Computed values

crystal  symmetry  system  theory  remark  heat of formation [eV atom⁻¹]  measured
tetragonal VO  P4/nmm, #129  -  HSE06  doubtful: it includes the strain energy of another functional's geometry  -1.75  VO (Fm-3m): formation enthalpy -100 kcal/mol (298 K)
tetragonal W<sub>3</sub>Ru<sub>2</sub>Ni  P4/mmm, #123  -  r2SCAN  -  0.11  -
monoclinic YSeS  Cm, #8  -  HSE06  -  -1.85  -
rhombohedral CsRhS<sub>2</sub>  R3m, #160  -  optB88-vdW  -  -0.92  -
monoclinic CO<sub>2</sub>  C2/m, #12  -  PBEsol  -  -0.89  -
orthorhombic Y<sub>2</sub>FeC  Immm, #71  spins ferromagnetic  r2SCAN  doubtful  -0.27  -
trigonal AlBNP  P3m1, #156  -  revTPSS  doubtful: it includes the strain energy of another functional's geometry  -0.49  -
tetragonal CrNi<sub>6</sub>Sb  P4/mmm, #123  -  MACE-MPA-0 (machine-learned potential)  -  -0.05  -
tetragonal Ti<sub>4</sub>N<sub>2</sub>O<sub>5</sub>  I4cm, #108  -  WC  doubtful: it includes the strain energy of another functional's geometry  -2.72  -
monoclinic Ag<sub>2</sub>CdGeS<sub>3</sub>Se  Cm, #8  -  SCAN  doubtful: it includes the strain energy of another functional's geometry  -0.40  -
GaB5N3Sb3  Cm  -  PBEsol  -  -0.04  -
rhombohedral YPd<sub>4</sub>Cu<sub>2</sub>Ga  R-3m, #166  -  vdW-DF3-opt2  doubtful: it includes the strain energy of another functional's geometry  -0.54  -